Calculations on the gas-phase ligand exchange Pt(MeCp)(CH3)3 + AlI3 → Pt(MeCp)(CH3)2I + Al(CH3)I2 with PBE0-D3(BJ)//ωB97X-D3(BJ) (remark: not checked against measurements) yield an activation enthalpy ΔH‡ at 298 K for the singlet pathway from isolated reactants of 43.8 kJ mol⁻¹.
Calculations on the gas-phase reaction Ge(nPr)Cl3 → GeHCl3 + propene with ωB97M-V//PBE0-D3(BJ) (remark: not checked against measurements) yield a one-step enthalpic barrier at 298 K of 328.0 kJ mol⁻¹, a Gibbs free energy of activation at 298 K and 1 bar (one step) of 330 kJ mol⁻¹, a Gibbs free energy of activation at 500 K and 1 bar (one step) of 330 kJ mol⁻¹ and a Gibbs free energy of activation at 700 K and 1 bar (one step) of 329 kJ mol⁻¹.
Calculations on the gas-phase reaction SiMe3(NMe2) + NH3 → SiMe3(NH2) + HNMe2 with ωB97M(2)//PBE0-D3(BJ) (remark: not checked against measurements; the barrier from the reactants' complex may be much higher) yield a one-step barrier height in enthalpy at 298 K with respect to the free reactants of 134.9 kJ mol⁻¹.
With r2SCAN-D4//PBE0-D3(BJ), we obtain for the gas-phase reaction Al(C2H5)2(MeCp) → AlH(C2H5)(MeCp) + C2H4 (remark: the same calculation in ωB97M-V missed its lab check on main-group barriers) an enthalpy barrier at 298 K for one step of 141.0 kJ mol⁻¹.
Calculations on the gas-phase reaction Ru(C6H6) + Si(OH)4 → RuH(OSi(OH)3)(C6H6) (second reactant: a molecular model of a silanol, in a model with no Si-H; surface modeled: silica) with PW6B95-D3(BJ)//ωB97X-D3(BJ) (ωB97X-V for some structures) (remark: not checked against measurements; another of the model's groups binds in the highest saddle, which may lie too low) yield an activation enthalpy ΔH‡ at 298 K for the singlet pathway from isolated reactants of -23.1 kJ mol⁻¹.
Calculations on the gas-phase reaction AlEt2Cl + NH3 → AlEtCl(NH2) + C2H6 with r2SCAN-D4//PBE0-D3(BJ) (remark: not checked against measurements; the barrier from the reactants' complex may be much higher) yield a one-step barrier height in enthalpy at 298 K with respect to the free reactants of -7.6 kJ mol⁻¹.
Calculations on the gas-phase reaction Al(CH3)2Cl → Al(CH2)Cl + CH4 with RPBE//PBE0-D3(BJ) (remark: the same calculation in ωB97M-V missed its lab check on main-group barriers) yield an enthalpy barrier at 298 K for one step of 307.6 kJ mol⁻¹.
Calculations on the gas-phase reaction SeH(NEt2) → Se + HNEt2 with ωB97M-V//PBE0-D3(BJ) (remark: not checked against measurements; the products need a change of spin) yield a one-step enthalpic barrier at 298 K of 139.1 kJ mol⁻¹, a Gibbs free energy of activation at 298 K and 1 bar (one step) of 139 kJ mol⁻¹, a Gibbs free energy of activation at 500 K and 1 bar (one step) of 139 kJ mol⁻¹ and a Gibbs free energy of activation at 700 K and 1 bar (one step) of 139 kJ mol⁻¹.
With CCSD(T)//ωB97X-D3(BJ), we obtain for the O-atom transfer PtCl2(CO)(g) + N2O(g) → PtOCl2(CO)(g) + N2(g) (remark: the same calculation in ωB97M-V missed its lab check on activation energies; strong spin-orbit coupling is left out; its basis overbinds saddles with such heavy atoms, so the barrier is probably too low) an activation enthalpy ΔH‡ at 298 K for the singlet pathway from isolated reactants of 86.7 kJ mol⁻¹.
With PBE0-D3(BJ), we obtain for the gas-phase reaction NbCl5 + SiH4 → NbHCl4 + SiH3Cl (remark: not checked against measurements) a one-step barrier height in enthalpy at 298 K with respect to the free reactants of 63.5 kJ mol⁻¹ and a S(TS) − ΣS(separated reactants) at 298 K and 1 bar, one step of -136 J/(mol K).
With ωB97M-V//ωB97X-D3(BJ), we obtain for the gas-phase abstraction WF6 + CH3 → WF5 + CH3F (remark: this method missed its lab check on activation energies; strong spin-orbit coupling is left out) a ΔH‡ (298 K, doublet path, vs. separated reactants) of 69.5 kJ mol⁻¹.
With ωB97M-V//PBE0-D3(BJ), we obtain for the gas-phase reaction Sn(dmamp)2 + H2O → Sn(OH)(dmamp) + Hdmamp (dmamp: 1-dimethylamino-2-methyl-2-propoxo) (remark: not checked against measurements; the saddle lies below the separated products; the barrier from the reactants' complex may be much higher) a one-step barrier height in enthalpy at 298 K with respect to the free reactants of 36.5 kJ mol⁻¹, a one-step Gibbs activation energy at 298 K and 1 bar with respect to the free reactants of 84 kJ mol⁻¹, a one-step Gibbs activation energy at 500 K and 1 bar with respect to the free reactants of 117 kJ mol⁻¹ and a one-step Gibbs activation energy at 700 K and 1 bar with respect to the free reactants of 149 kJ mol⁻¹.
With ωB97M-V//PBE0-D3(BJ), we obtain for the gas-phase reaction MoCl6 + NH3 → MoCl5(NH2) + HCl (remark: not checked against measurements; the barrier from the reactants' complex may be much higher) a one-step barrier height in enthalpy at 298 K with respect to the free reactants of 49.8 kJ mol⁻¹, a one-step Gibbs activation energy at 298 K and 1 bar with respect to the free reactants of 88 kJ mol⁻¹, a one-step Gibbs activation energy at 500 K and 1 bar with respect to the free reactants of 114 kJ mol⁻¹ and a one-step Gibbs activation energy at 700 K and 1 bar with respect to the free reactants of 140 kJ mol⁻¹.
Calculations on the gas-phase reaction Bi(OtBu)3 + H2O → Bi(OH)(OtBu)2 + tBuOH with PBE0-D3(BJ) (remark: not checked against measurements; the barrier from the reactants' complex may be much higher) yield a one-step barrier height in enthalpy at 298 K with respect to the free reactants of 13.8 kJ mol⁻¹ and a S(TS) − ΣS(separated reactants) at 298 K and 1 bar, one step of -169 J/(mol K).
Calculations on the gas-phase reaction GeH3(NiPr2) → GeH3(NHiPr) + propene with ωB97M-V//PBE0-D3(BJ) (remark: not checked against measurements) yield a one-step enthalpic barrier at 298 K of 265.7 kJ mol⁻¹, a Gibbs free energy of activation at 298 K and 1 bar (one step) of 267 kJ mol⁻¹, a Gibbs free energy of activation at 500 K and 1 bar (one step) of 268 kJ mol⁻¹ and a Gibbs free energy of activation at 700 K and 1 bar (one step) of 268 kJ mol⁻¹.
Calculations on the gas-phase reaction Sc(acac)3 → Sc(acac)2(CH3) + CH3C(O)CHCO (acac: acetylacetonate) with ωB97M-V (remark: this method missed its lab check on main-group barriers; the saddle lies below the separated products; a bond opens before this saddle, over an unknown barrier) yield an enthalpy barrier at 298 K for one step of 304.2 kJ mol⁻¹ and an activation entropy at 298 K and 1 bar (one step) of 16 J/(mol K).
Calculations on the gas-phase reaction Al(NEtMe)3 → Al(NHMe)(NEtMe)2 + C2H4 with CCSD(T)//PBE0-D3(BJ) (remark: not checked against measurements) yield a one-step enthalpic barrier at 298 K of 282.8 kJ mol⁻¹.
Calculations on the gas-phase ligand exchange Si(CH3)3(N(CH3)2) + Si2H6 → SiH(CH3)3 + CH3N(CH3)SiH2SiH3 with PW6B95-D3(BJ)//ωB97X-D3(BJ) (remark: not checked against measurements) yield an activation enthalpy ΔH‡ at 298 K for the singlet pathway from isolated reactants of 112.1 kJ mol⁻¹.
With r2SCAN-D4//PBE0-D3(BJ), we obtain for the gas-phase reaction SiMe3(OtBu) → SiMe3(OH) + Me2C=CH2 (remark: not checked against measurements) a one-step enthalpic barrier at 298 K of 215.2 kJ mol⁻¹.
With rev-vdW-DF2//PBE0-D3(BJ), we obtain for the gas-phase reaction AlH(N(CH3)2)2 → AlH2(N(CH3)2) + CH3NCH2 (remark: the same calculation in ωB97M-V missed its lab check on main-group barriers) an enthalpy barrier at 298 K for one step of 157.1 kJ mol⁻¹.
Calculations on the exchange reaction ZrCl4(g) + SiH(CH3)3(g) → ZrHCl3(g) + SiCl(CH3)3(g) with PW6B95-D3(BJ)//ωB97X-D3(BJ) (remark: not checked against measurements; the saddle lies below the separated products) yield an activation enthalpy ΔH‡ at 298 K for the singlet pathway from isolated reactants of 84.3 kJ mol⁻¹.
With PW6B95-D3(BJ)//ωB97X-D3(BJ), we obtain for the gas-phase addition RuO4 + H2 → RuH(O)3(OH) (remark: not checked against measurements) an activation enthalpy ΔH‡ at 298 K for the singlet pathway from isolated reactants of 239.6 kJ mol⁻¹.
With PBE0-D3(BJ)//ωB97X-D3(BJ), we obtain for the gas-phase reaction MoOF4 + Si(OOH)(OSiH3)3 → MoO(OOSi(OSiH3)3)F3 + HF (second reactant: a molecular model of a hydroperoxide; surface modeled: silica) (remark: not checked against measurements; another of the model's groups binds in the highest saddle, which may lie too low) an activation enthalpy ΔH‡ at 298 K for the singlet pathway from isolated reactants of 25.5 kJ mol⁻¹.
Calculations on the gas-phase reaction Zn(OEt)2 + H2S → Zn(OEt)(SH) + EtOH with PBE0-D3(BJ) (remark: not checked against measurements; the reactants first form a complex; the barrier from the reactants' complex may be much higher) yield a one-step barrier height in enthalpy at 298 K with respect to the free reactants of -29.6 kJ mol⁻¹ and a S(TS) − ΣS(separated reactants) at 298 K and 1 bar, one step of -152 J/(mol K).
Calculations on the gas-phase reaction SiMe3(NEtMe) → SiHMe3 + MeN=CHMe with ωB97M(2)//PBE0-D3(BJ) (remark: not checked against measurements) yield a one-step enthalpic barrier at 298 K of 326.8 kJ mol⁻¹.
Calculations on the gas-phase reaction Si(CH3)3(OCH3) + C6H5OH → Si(CH3)3(OC6H5) + CH3OH (second reactant: a molecular model of a phenolic hydroxyl; surface modeled: an oxidised carbon mask, or a resist) with PBE0-D3(BJ)//ωB97X-D3(BJ) (remark: not checked against measurements) yield an activation enthalpy ΔH‡ at 298 K for the singlet pathway from isolated reactants of 110.3 kJ mol⁻¹.
Calculations on the gas-phase reaction CH3CH2OH → C2H4 + H2O with rev-vdW-DF2//PBE0-D3(BJ) (remark: the same calculation in ωB97M-V missed its lab check on main-group barriers) yield an enthalpy barrier at 298 K for one step of 235.4 kJ mol⁻¹.
With PBE0-D3(BJ)//ωB97X-D3(BJ), we obtain for the protonolysis reaction TaF5(g) + HCl(g) → TaClF4(g) + HF(g) (remark: the same calculation in ωB97M-V missed its lab check on activation energies; the saddle lies below the separated products) an activation enthalpy ΔH‡ at 298 K for the singlet pathway from isolated reactants of 12.7 kJ mol⁻¹.
With r2SCAN+rVV10//PBE0-D3(BJ), we obtain for the gas-phase reaction CH3N(CH3)CHO → HN(CH3)2 + CO (remark: the same calculation in ωB97M-V missed its lab check on main-group barriers) an enthalpy barrier at 298 K for one step of 324.0 kJ mol⁻¹.
Calculations on the gas-phase reaction Si2H6 + H2O → SiH3(OH) + SiH4 with r2SCAN-D4//PBE0-D3(BJ) (remark: not checked against measurements; the barrier from the reactants' complex may be much higher) yield a one-step barrier height in enthalpy at 298 K with respect to the free reactants of 149.3 kJ mol⁻¹.
Calculations on the gas-phase reaction Hf(NEtMe)4 + H2O → Hf(NEtMe)3(OH) + HNEtMe with r2SCAN-D4//PBE0-D3(BJ) (remark: not checked against measurements; the reactants first form a complex; the barrier from the reactants' complex may be much higher) yield a one-step barrier height in enthalpy at 298 K with respect to the free reactants of -27.6 kJ mol⁻¹.
With PW6B95-D3(BJ)//ωB97X-D3(BJ), we obtain for the homogeneous gas reaction CrO2Cl2 + H → CrO2Cl + HCl (abstraction by H) (remark: the same calculation in ωB97M-V missed its lab check on activation energies) a ΔH‡ (298 K, doublet path, vs. separated reactants) of 8.6 kJ mol⁻¹.